Calculated properties

Task: estimate the HSE06 with spin-orbit coupling result for ordered Hf$_{0.5}$Zr$_{0.5}$Se (Pmmn).
Answer: separation of the Weyl points nearest the Fermi level by HSE06 0.00 Å⁻¹ and log10 of the conduction electrons per cm³ at 300 K by HSE06 19.2

Q: What does HSE06 with spin-orbit coupling give for NaCdAs (P4/nmm)?
A: The separation of the Weyl points nearest the Fermi level by HSE06 is 0.00 Å⁻¹ and the log10 of the conduction electrons per cm³ at 300 K by HSE06 is 15.3.

Task: estimate the HSE06 with spin-orbit coupling result for TeSe$_{2}$ (P$\bar{3}$m1).
Answer: separation of the Weyl points nearest the Fermi level by HSE06 0.00 Å⁻¹ and log10 of the conduction electrons per cm³ at 300 K by HSE06 17.0